TlNiGaF₆ [P312] was studied in DFT-PBEsol, where its shear modulus (VRH average) equals 16.16 GPa, its isotropic Young's modulus in the Voigt–Reuss–Hill (VRH) scheme equals 43.12 GPa, its elastic tensor component C11 equals 84.45 GPa, its elastic tensor component C12 equals 43.98 GPa, its elastic tensor component C13 equals 27.05 GPa and its elastic tensor component C33 equals 48.42 GPa. FrLiMgTe2 [I-4m2] was studied in PET-MAD-S 1.6 (machine-learned potential), where its shear modulus (VRH average) equals 13.64 GPa, its isotropic Young's modulus in the Voigt–Reuss–Hill (VRH) scheme equals 33.00 GPa, its elastic tensor component C11 equals 42.52 GPa, its elastic tensor component C12 equals 5.51 GPa, its elastic tensor component C13 equals 10.30 GPa and its elastic tensor component C33 equals 33.48 GPa. Sr₄AgPtPd₆Al₈ [I4̄2m] was studied in PET-OMat-S (machine-learned potential), where its shear modulus (VRH average) equals 18.95 GPa, its isotropic Young's modulus in the Voigt–Reuss–Hill (VRH) scheme equals 52.38 GPa, its highest Γ-point phonon frequency of the simulation cell equals 300.8 cm⁻¹, its alloy formation enthalpy from the P4̄m2 parent compounds Sr₂PtPd₃Al₄ and Sr₂AgPd₃Al₄ equals -2.129 meV/atom, its Poisson's ratio from the Hill-averaged bulk and shear moduli equals 0.382 and its longitudinal wave velocity of the polycrystalline aggregate equals 4.052 km/s. antiperovskite Sr₃SnO [Pm3̄m] was studied in DFT (r2SCAN), where its shear modulus (VRH average) equals 38.79 GPa, its isotropic Young's modulus in the Voigt–Reuss–Hill (VRH) scheme equals 91.90 GPa, its elastic tensor component C11 equals 94.62 GPa, its elastic tensor component C12 equals 25.52 GPa, its elastic tensor component C44 equals 41.91 GPa and its Poisson's ratio from the Hill-averaged bulk and shear moduli equals 0.184. Mg₃HfAu₄ [P4/mmm] was studied in PET-OMAD-S (machine-learned potential), where its shear modulus (VRH average) equals 31.94 GPa, its isotropic Young's modulus in the Voigt–Reuss–Hill (VRH) scheme equals 85.99 GPa, its elastic tensor component C11 equals 107.5 GPa, its elastic tensor component C12 equals 84.81 GPa, its elastic tensor component C13 equals 84.41 GPa and its elastic tensor component C33 equals 117.1 GPa. Within HSE06+D3(BJ), HfZrTi₂S₄Se₄ [C2/m] is found to have a shear modulus (VRH average) of 35.63 GPa, an isotropic Young's modulus in the Voigt–Reuss–Hill (VRH) scheme of 85.25 GPa, a highest Γ-point phonon frequency of the simulation cell of 360.5 cm⁻¹ and a Poisson's ratio from the Hill-averaged bulk and shear moduli of 0.196. AgAu₃Hg₄Se₂S₂ [P1] was studied in PET-MAD-S 1.6 (machine-learned potential) (remark: doubtful: it relaxed to a cell whose proportions differ from the given one's by over 8%), where its shear modulus (VRH average) equals 4.59 GPa, its isotropic Young's modulus in the Voigt–Reuss–Hill (VRH) scheme equals 13.04 GPa, its highest Γ-point phonon frequency of the simulation cell equals 329.3 cm⁻¹, its alloy formation enthalpy from the P1̄ parent compounds AgAu₃Hg₄S₄ and AgAu₃Hg₄Se₄ equals 0.974 meV/atom, its Poisson's ratio from the Hill-averaged bulk and shear moduli equals 0.421 and its longitudinal wave velocity of the polycrystalline aggregate equals 1.903 km/s. CdHg₄Te₅ [I4̄m2] was studied in Stillinger-Weber (force field), where its shear modulus (VRH average) equals 15.44 GPa, its isotropic Young's modulus in the Voigt–Reuss–Hill (VRH) scheme equals 41.31 GPa, its elastic tensor component C11 equals 65.03 GPa, its elastic tensor component C12 equals 27.51 GPa, its elastic tensor component C13 equals 34.60 GPa and its elastic tensor component C33 equals 57.85 GPa. In experiments on Hg0.8Cd0.2Te (alloy, F-43m), the Young's modulus is 48.1 GPa (single crystal, (111) face, Bridgman-grown). Within DFT-PBEsol, KNa₂Au₃As₂ [R3̄m] is found to have a shear modulus (VRH average) of 15.46 GPa, an isotropic Young's modulus in the Voigt–Reuss–Hill (VRH) scheme of 40.40 GPa, an elastic tensor component C11 of 54.42 GPa, an elastic tensor component C12 of 25.68 GPa, an elastic tensor component C13 of 22.86 GPa and an elastic tensor component C33 of 61.67 GPa. In₂AlGa₃P₄As₂ [C2] was studied in PET-OMAD-S (machine-learned potential), where its shear modulus (VRH average) equals 34.36 GPa, its isotropic Young's modulus in the Voigt–Reuss–Hill (VRH) scheme equals 88.54 GPa, its highest Γ-point phonon frequency of the simulation cell equals 399.4 cm⁻¹, its alloy formation enthalpy from the Imm2 parent compounds InAl₂P₂As and InGa₂P₂As equals -1.116 meV/atom, its Poisson's ratio from the Hill-averaged bulk and shear moduli equals 0.288 and its empirical Vickers hardness estimate equals 5.189 GPa. Ca₂Pd₃Sb [P6₃/mmc] was studied in PET-OMat-S (machine-learned potential), where its shear modulus (VRH average) equals 32.09 GPa, its isotropic Young's modulus in the Voigt–Reuss–Hill (VRH) scheme equals 84.88 GPa, its elastic tensor component C11 equals 129.0 GPa, its elastic tensor component C12 equals 50.82 GPa, its elastic tensor component C13 equals 51.53 GPa and its elastic tensor component C33 equals 153.5 GPa. Mn3Cr5Fe3Si5 [R3m] was studied in MACE-MPA-0 (machine-learned potential), where its shear modulus (VRH average) equals 85.39 GPa, its isotropic Young's modulus in the Voigt–Reuss–Hill (VRH) scheme equals 219.4 GPa, its highest Γ-point phonon frequency of the simulation cell equals 397.8 cm⁻¹, its alloy formation enthalpy from the Pm3̄m parent compounds Mn₃Fe₈Si₅ and Mn₃Cr₈Si₅ equals -22.91 meV/atom, its Poisson's ratio from the Hill-averaged bulk and shear moduli equals 0.285 and its longitudinal wave velocity of the polycrystalline aggregate equals 6.476 km/s. SrCaCu₄O₆ [Pmm2] was studied in SevenNet-0 (machine-learned potential), where its shear modulus (VRH average) equals 28.31 GPa, its isotropic Young's modulus in the Voigt–Reuss–Hill (VRH) scheme equals 75.46 GPa, its highest Γ-point phonon frequency of the simulation cell equals 581.5 cm⁻¹, its Poisson's ratio from the Hill-averaged bulk and shear moduli equals 0.333, its longitudinal wave velocity of the polycrystalline aggregate equals 4.743 km/s and its vt (polycrystal) equals 2.374 km/s. Within MACE-MPA-0 (machine-learned potential), YbAsO₄ [I4₁/amd] is found to have a shear modulus (VRH average) of 18.80 GPa, an isotropic Young's modulus in the Voigt–Reuss–Hill (VRH) scheme of 52.64 GPa, an elastic tensor component C11 of 126.0 GPa, an elastic tensor component C12 of 55.95 GPa, an elastic tensor component C13 of 61.09 GPa and an elastic tensor component C33 of 195.2 GPa. Bi2IBr5 [P1] was studied in r2SCAN+D3(BJ), where its shear modulus (VRH average) equals 5.52 GPa, its isotropic Young's modulus in the Voigt–Reuss–Hill (VRH) scheme equals 14.09 GPa, its alloy formation enthalpy from the R3̄ parent compounds BiBr₃ and BiI₃ equals 3.027 meV/atom and its Poisson's ratio from the Hill-averaged bulk and shear moduli equals 0.277. Within MACE-MPA-0 (machine-learned potential), BaCdCu4O6 [C2/m] is found to have a shear modulus (VRH average) of 26.87 GPa, an isotropic Young's modulus in the Voigt–Reuss–Hill (VRH) scheme of 73.18 GPa, a highest Γ-point phonon frequency of the simulation cell of 565.8 cm⁻¹, a Poisson's ratio from the Hill-averaged bulk and shear moduli of 0.362, a longitudinal wave velocity of the polycrystalline aggregate of 4.544 km/s and a vt (polycrystal) of 2.115 km/s.